Computed values

| Formula | Symmetry | Method | Remark | Result |
|---|---|---|---|---|
| tetragonal Bi3Ca6O2 | I4/mmm | r2SCAN+rVV10 | - | equilibrium crystal shape (ECS) elongation 1; flatness of the crystal's equilibrium form 1.409; Wulff area fraction of the main facet family 39 %; mean specific surface energy of the Wulff polyhedron 0.66 J/m^2; 5 nm particle formation energy -1.663 eV atom⁻¹; Wulff shape sphericity Ψ 0.89 |
| chalcopyrite CuInS2 | I-42d | r2SCAN+rVV10 | - | equilibrium crystal shape (ECS) elongation 1.19; flatness of the crystal's equilibrium form 1; Wulff area fraction of the main facet family 40 %; mean specific surface energy of the Wulff polyhedron 0.69 J/m^2; 5 nm particle formation energy -0.517 eV atom⁻¹; Wulff shape sphericity Ψ 0.93 |
| Ag2Se | P212121 | r2SCAN+rVV10 | with most of the surface rearranged | equilibrium crystal shape (ECS) elongation 1.03; flatness of the crystal's equilibrium form 1.06; mean specific surface energy of the Wulff polyhedron 0.60 J/m^2; 5 nm particle formation energy -0.033 eV atom⁻¹; Wulff shape sphericity Ψ 0.96 |
| tetragonal ordered GaSb0.5P0.5 | P-4m2 | r2SCAN+rVV10 | - | equilibrium crystal shape (ECS) elongation 1; flatness of the crystal's equilibrium form 1.03; Wulff area fraction of the main facet family 55 %; mean specific surface energy of the Wulff polyhedron 0.75 J/m^2; 5 nm particle formation energy -0.139 eV atom⁻¹; Wulff shape sphericity Ψ 0.93 |
| Zr4SiC2 | Cmcm | r2SCAN | - | equilibrium crystal shape (ECS) elongation 1.07; flatness of the crystal's equilibrium form 1.03; Wulff area fraction of the main facet family 49 %; mean specific surface energy of the Wulff polyhedron 1.922 J/m^2; 5 nm particle formation energy -0.631 eV atom⁻¹; Wulff shape sphericity Ψ 0.89 |
| orthorhombic S4Ta2Tl | Imm2 | r2SCAN+rVV10 | - | equilibrium crystal shape (ECS) elongation 1.07; flatness of the crystal's equilibrium form 3.55; Wulff area fraction of the main facet family 58 %; mean specific surface energy of the Wulff polyhedron 0.49 J/m^2; 5 nm particle formation energy -1.033 eV atom⁻¹; Wulff shape sphericity Ψ 0.70 |
| hexagonal LaNiZn | P-62m | r2SCAN+rVV10 | - | equilibrium crystal shape (ECS) elongation 1; flatness of the crystal's equilibrium form 1.109; Wulff area fraction of the main facet family 22 %; mean specific surface energy of the Wulff polyhedron 1.25 J/m^2; 5 nm particle formation energy -0.159 eV atom⁻¹; Wulff shape sphericity Ψ 0.98 |
| rhombohedral HfN2Y | R-3m | r2SCAN+rVV10 | - | equilibrium crystal shape (ECS) elongation 1.01; flatness of the crystal's equilibrium form 1; Wulff area fraction of the main facet family 98 %; mean specific surface energy of the Wulff polyhedron 1.69 J/m^2; 5 nm particle formation energy -1.877 eV atom⁻¹; Wulff shape sphericity Ψ 0.81 |
| hexagonal InSe2Ta | P-6m2 | r2SCAN+rVV10 | with most of the surface rearranged | equilibrium crystal shape (ECS) elongation 1; flatness of the crystal's equilibrium form 1.905; mean specific surface energy of the Wulff polyhedron 0.61 J/m^2; 5 nm particle formation energy -0.623 eV atom⁻¹ |
| hexagonal NbS | P-6m2 | r2SCAN | with most of the surface rearranged | equilibrium crystal shape (ECS) elongation 1.07; flatness of the crystal's equilibrium form 1; Wulff area fraction of the main facet family 59 %; mean specific surface energy of the Wulff polyhedron 1.097 J/m^2; 5 nm particle formation energy -0.936 eV atom⁻¹; Wulff shape sphericity Ψ 0.96 |
| HgCdSe2 | P-4m2 | r2SCAN+rVV10 | - | equilibrium crystal shape (ECS) elongation 1.03 |
| hexagonal CoIn2Zr6 | P-62m | r2SCAN | - | equilibrium crystal shape (ECS) elongation 1.13; flatness of the crystal's equilibrium form 1; Wulff area fraction of the main facet family 35 %; mean specific surface energy of the Wulff polyhedron 1.577 J/m^2; 5 nm particle formation energy -0.031 eV atom⁻¹; Wulff shape sphericity Ψ 0.96 |